DFT (r2SCAN) predicts that Cu2GeSe4 (I-42m) has a L* of 48, a CIELAB a* of -11, a b* of -1 and a CIELAB chroma C* of 11. DFT (r2SCAN) gives Sr2BiPoO6 (P21/c) a L* of 44, a CIELAB a* of -5, a b* of -5 and a CIELAB chroma C* of 7. DFT (r2SCAN) gives Zr4Ru2Rh (R-3m) a L* of 75, a CIELAB a* of 5, a b* of 0.00 and a CIELAB chroma C* of 5. DFT (r2SCAN) gives Zr2Au6Al (C2/m) a L* of 77, a CIELAB a* of -2, a b* of 1 and a CIELAB chroma C* of 2. DFT (r2SCAN) gives La8NiCu2 (C2/m) a L* of 85, a CIELAB a* of -2, a b* of 4 and a CIELAB chroma C* of 5. DFT (r2SCAN) gives CaAgO2 (C2/m) a L* of 67, a CIELAB a* of 6, a b* of 12 and a CIELAB chroma C* of 14. r2SCAN+rVV10 predicts that telluronevskite (Bi3TeSe2) has a L* of 81, a CIELAB a* of -1, a b* of -7 and a CIELAB chroma C* of 7. DFT (r2SCAN) gives Sr2CoZnN (P4/mmm) a L* of 69, a CIELAB a* of 2, a b* of -5 and a CIELAB chroma C* of 5. DFT (r2SCAN) gives ZrCu6Ga6 (Immm) a L* of 79, a CIELAB a* of 2, a b* of -2 and a CIELAB chroma C* of 3. DFT (r2SCAN) predicts that Mg5IrAu2 (Pbam) has a L* of 86, a CIELAB a* of 0.00, a b* of 2 and a CIELAB chroma C* of 2. DFT (r2SCAN) predicts that Y10Ge3As3 (P-62m) has a L* of 71, a CIELAB a* of 3, a b* of 2 and a CIELAB chroma C* of 4. r2SCAN+rVV10 predicts that In2TaF8 (P-1) has a L* of 29, a CIELAB a* of 2, a b* of -13 and a CIELAB chroma C* of 13. DFT (r2SCAN) gives Y2Ag2Si3 (Cmcm) a L* of 76, a CIELAB a* of 0.00, a b* of 3 and a CIELAB chroma C* of 3. DFT (r2SCAN) gives HfMn4Al (F-43m) a L* of 83, a CIELAB a* of 1, a b* of 7 and a CIELAB chroma C* of 7. DFT (r2SCAN) predicts that WNi2Zn (P4/mmm) has a L* of 80, a CIELAB a* of 2, a b* of 7 and a CIELAB chroma C* of 8. DFT (r2SCAN) gives Sr8Al (I4/mmm) a L* of 83, a CIELAB a* of -1, a b* of 9 and a CIELAB chroma C* of 9. DFT (r2SCAN) predicts that Ca3RhZn3 (C2/m) has a L* of 82, a CIELAB a* of 0.00, a b* of 3 and a CIELAB chroma C* of 3. DFT (r2SCAN) predicts that BaCuSn2 (Cmcm) has a L* of 77, a CIELAB a* of 2, a b* of -4 and a CIELAB chroma C* of 5. DFT (r2SCAN) predicts that Mg2Pd4SnBi (R-3m) has a L* of 72, a CIELAB a* of 3, a b* of -3 and a CIELAB chroma C* of 5. DFT (r2SCAN) predicts that Pt12InSn3 (P4/mmm) has a L* of 84, a CIELAB a* of -3, a b* of 3 and a CIELAB chroma C* of 4. r2SCAN+rVV10 predicts that Cu2GeTe2Se (Cmc21) has a L* of 65, a CIELAB a* of 3, a b* of 3 and a CIELAB chroma C* of 4. DFT (r2SCAN) gives Sc2AgIn3 (Pmm2) a L* of 77, a CIELAB a* of 1, a b* of 5 and a CIELAB chroma C* of 5. DFT (r2SCAN) gives Y2ScZnC (P4/mmm) a L* of 70, a CIELAB a* of -4, a b* of -6 and a CIELAB chroma C* of 7. DFT (r2SCAN) gives Hf2CoRh (P4/mmm) a L* of 72, a CIELAB a* of 5, a b* of -2 and a CIELAB chroma C* of 5.